compound	space group	system	functional	result
Rb$_2$Tl$_4$O$_7$ (0001) surface	P$\bar{3}$1m	-	r2SCAN+rVV10	surface energy per unit area 0.78 J/m²
GdGaO3	Pnma	(121) surface	DFT-r2SCAN	surface energy per unit area 1.37 J/m²
CdGaSbS (0 1 0) surface	Pca2$_1$	-	DFT-r2SCAN	surface energy per unit area 0.32 J/m²
Sr$_2$Ag$_3$In	Cm	-	DFT-r2SCAN	computed energy gap 0.00 eV
KInBr4	Pnna	-	DFT-HSE06	computed energy gap 4.20 eV
Mo$_4$N$_3$	Imm2	-	DFT-r2SCAN	ρ 9.27 g/cm³; decomposition energy ΔE$_d$ (compound minus competing phases) 2 meV per atom; D(E$_F$) 0.41 per eV per atom
Y3C2	P-3m1	-	r2SCAN+rVV10	enthalpy of formation -0.43 eV per atom
YScZn	P4/nmm	-	r2SCAN+rVV10, from the optical spectrum	ω$_p$,intra 2.59 eV